Computed values

We ran r²SCAN on Pd2NiRu5 [#139] and found that its density of states within about 0.2 eV of the Fermi energy is 1.310 states/eV per atom.
When MgZrIrIn [F-43m] is calculated with LDA, the formation energy from the elements is -0.5 eV/atom.
When MnRh2Al3 [#123] ((001) plane strained biaxially by -0.75%) is calculated with HISS, the density of states within about 0.2 eV of the Fermi energy is 0.203 states/eV per atom, the spin polarization P close to the Fermi level is -40.42 %, the highest spin magnetic moment among all atomic sites is 3.819 μB, the strain energy Es is 1.242 meV/atom and the mean in-plane stress (negative in compression) is -1.851 GPa.
When Rb2TiBr4I2 [#12] is calculated with r²SCAN, the cell volume per atom is 36 Å³/atom.